## Mo2C (Pbcn), V_C–N complex, N coordinated by 6 Mo, vacancy formation energy included, N from NH3 releasing H2, removed C referenced to elemental C
r²SCAN+rVV10 on rescaled r²SCAN geometries results
remark: not checked against measurements
dissolution energy neglecting zero-point vibrations: 0.46 eV
ZPE-corrected solution energy (ZPE from r2SCAN): 0.03 eV

## TaSi2 (P6222), interstitial Nb
r2SCAN results
remark: not checked against measurements
dissolution energy of Nb, referenced to bulk Nb: 5.35 eV

## TaC (Fm-3m), P trapped at a vacancy of Ta, P next to 3 C, including the vacancy's formation, P taken from PH3 with release of H2, removed Ta referred to the pure element
r²SCAN+rVV10 on rescaled r²SCAN geometries results
remark: not checked against measurements
dissolution energy neglecting zero-point vibrations: 4.51 eV
ZPE-corrected solution energy (ZPE from r2SCAN): 4.33 eV

## Rh atom inserted into amorphous ZrSiO4, q = +1, midgap Fermi level, mean over the most stable site in each supercell
DD-PBE0 on r²SCAN geometries results
remark: not checked against measurements; a learned potential made the glass
E_sol vs. isolated Rh atom: -3.06 eV